DFT results

| Crystal | Symmetry | Case | Functional | Result |
|---|---|---|---|---|
| CsPbI3 | Cmcm | +1.6% biaxial strain in the (001) plane, other dimensions held | DFT-LDA | calculated lowest direct band-gap energy E_dir 2.274 eV |
| tetragonal SrNiPtSn₂ | No. 129 | - | PBEsol+DMFT | largest local d moment surviving at long times in the paramagnet 0.074 μ_B; largest instantaneous d-shell magnetic moment 0.945 μ_B; quasiparticle mass enhancement 1.134 |